Calculated properties

Within hybrid DFT (HSE06), a (11-20)-oriented surface of ordered In0.25Al0.75P0.75Sb0.25 [No. 160] (film 10.1 angstroms in thickness) is found to have a calculated energy gap of 1.11 eV.
AuPd5V2 [No. 139] was studied in hybrid DFT (HSE06) (remark: not the ground state), where its calculated energy gap equals 0.00 eV.
Within BLYP, a (101)-oriented surface of CoIrGe4 [No. 123] (film 10.0 angstroms in thickness) is found to have a calculated energy gap of 0.00 eV.
Within hybrid DFT (HSE06), Ni4Pt4CoFe [No. 99] is found to have a calculated energy gap of 0.00 eV.